Computed values

1. LaMg2NbN4 in Pmn2_1: r2SCAN (remark: signs depend on the cell's orientation) piezoelectric strain coefficient d15 1.1 pC/N, piezoelectric strain coefficient d24 13.6 pC/N, piezoelectric strain coefficient d31 7.5 pC/N, piezoelectric strain coefficient d32 5.6 pC/N, piezoelectric strain coefficient d33 -14.3 pC/N